1. Ta2SnPbS4 [P-3m1], 1:1 superlattice: DFT-PBEsol D_calc 8.148 g/cm³, average nearest-neighbor distance 2.556 Å, lattice parameter along the a axis 3.305 Å, unit-cell parameter c 17.58 Å, average distance from Sn to its 2 nearest neighbors 2.790 Å, average distance from Pb to its 2 nearest neighbors 2.896 Å
2. GaSe, sheet, parallel bilayer, Se-on-Se stacking: PBE+D3(BJ) bilayer binding energy 0.198 J m-2
3. WMoS4 [P-6m2]: r2SCAN+rVV10 volume 18.1 Å3/atom
4. NaLiBi2Te4 [I-4m2], 1:1 superlattice: DFT-PBEsol E_form -0.48 eV/atom